Computed values

At the r2SCAN+rVV10 level, PaLi2Br6 (space group No. 162) shows a modulus of elasticity in shear of 14 GPa and a Young's modulus of 36 GPa.

According to r2SCAN+rVV10, Ca2Bi12Se21 (space group R-3) has a net magnetic moment μ of 0.00 μB/atom.

At the GGA-PBEsol level, the (100) surface of Mo4KO6 (space group No. 127) shows a γ_surf of 0.92 J m⁻².

According to r²SCAN, Sn2MoLu3La3 (space group No. 189) has a modulus of elasticity in shear of 33 GPa and a Young's modulus of 84 GPa.

According to HSE, ZnBeTe2 (space group Pna21) has an atomic volume of 25.4 Å³/atom.

At the HSE level, K2NiF4-type AlNdCaO4 (space group No. 107) (remark: without spin-orbit coupling) shows a HSE06 minimum same-k energy spacing from the lowest conduction band to the next near the conduction band minimum (up to 5 eV) of 1.79 eV.

According to r²SCAN, HfC (space group P63/mmc) has a bulk modulus of 193 GPa. In experiments on HfC (Fm-3m), the bulk modulus is 241 GPa (298 K).

According to HSE, Th3SrCN3 (space group No. 139) has a ρ of 9.88 g cm⁻³ and an energy relative to the most stable decomposition products of 163 meV per atom.

According to r²SCAN, Tc8Ti10BaGe2 (space group No. 123) has a specific surface energy of the easiest face in its most favourable termination of 0.03 J m⁻² and a work function ϕ of the energetically favoured termination of the easiest-to-form crystal face of 2.45 eV.

According to r²SCAN, the (101) surface of PtCo4B3 (space group No. 140) has a γ_surf of 1.83 J m⁻².

At the r²SCAN level, NiAlP (space group F-43m) shows a modulus of elasticity in shear of 52 GPa and a Young's modulus of 140 GPa.

At the r²SCAN level, Sc7Zr11HgB34Bi (space group No. 156) shows a ρ of 5.88 g cm⁻³, an energy relative to the most stable decomposition products of 30 meV per atom, a cohesion energy of 6.59 eV/atom and a N(EF) of 0.21 per eV per atom.